Simulation summary

Within r²SCAN+rVV10, a freestanding nanosheet of polar Pmn2_1-phase HfO<sub>2</sub> with (110) faces and 5 cation layers (indexed with a = 3.4 Å, b = 5.1 Å, c = 3.8 Å, coverage of 2 H<sub>2</sub>O per 47 Å² on each surface) (remark: not checked against measurements; sensitive to the arrangement of H) is found to have a d_1,2 (cation layers numbered from the higher-E<sub>vac</sub> surface) of 2.815 angstrom, a d_2,3 (cation layers numbered from the higher-E<sub>vac</sub> surface) of 2.853 angstrom, a d_3,4 (cation layers numbered from the higher-E<sub>vac</sub> surface) of 2.854 angstrom and a d_4,5 (cation layers numbered from the higher-E<sub>vac</sub> surface) of 2.811 angstrom.